Calculated properties

HfTiMo2CN3 (P3m1), 2 + 2 superlattice by GGA-PBEsol (remark: doubtful) -> DOS within ~0.4 eV of EF 0.612 states/eV per atom